gaseous CCl, name: chloromethylidyne radical by ωB97M-V//ωB97X-D3(BJ) => E(cation//cation) − E(cation//neutral) -0.25 eV, anion energy change on optimisation from the neutral molecule's geometry -0.28 eV
Rh monovacancy on the Al termination of CsCl-type RhAl(210), bulk-terminated, minimum-surface-energy termination by r2SCAN + transition-state theory with r2SCAN vibrations (remark: this method missed its lab check on pure metals' adatoms) => base-10 logarithm of the defect diffusion coefficient (cm²/s) parallel to [001] at 300 °C -19.1, log10 of the surface mass-transport diffusivity δD (cm³/s) at 100 °C along [001], stoichiometric crystal -49.1, log10 of the surface mass-transport diffusivity δD (cm³/s) at 300 °C along [001], stoichiometric crystal -35.1, log10 of the surface mass-transport diffusivity δD (cm³/s) at 400 °C along [001], stoichiometric crystal -31.2
α-AlF3(01-12) at its sixfold site, ligand transfer F* + Al(CH3)3 → CH3* + AlF(CH3)2, which hands CH3 to a top Al atom (originally bonded to 6 F), 1.92 nm² cell by HSE06-D3(BJ)//r2SCAN+rVV10 (remark: r2SCAN+rVV10 missed its lab check on barriers; a higher saddle may lie on the way; a lower path may exist; much of the barrier may be the way back from a partly reacted state; the saddle may be that of another motion) => intrinsic barrier from the adsorbed state 1.71 eV, transition state energy with respect to the separated reactants -0.11 eV, reverse activation energy from the adsorbed products 1.84 eV, effective barrier including desorption, defined as the largest rise from any state to a later state 1.91 eV
amorphous Ga-Zn-O with Ga:Zn = 1:1, Zn atom (neighbours O at 1.90, 1.95, 2.02 and 2.02 Å; nearest metal Ga at 2.81 Å; 2.21 Å from the defect) at an O vacancy (charge +2; the missing O was bonded to 1 Ga and 2 Zn; nearest metals Ga at 1.8 Å, Zn at 2.1 Å, Zn at 2.2 Å, Ga at 3.2 Å and Zn at 3.5 Å) by r2SCAN (remark: such values missed their lab check; a learned potential made the glass) => ⁶⁷Zn quadrupole coupling C_Q (eQV_zz/h) -15.6 MHz, quadrupolar asymmetry 0.86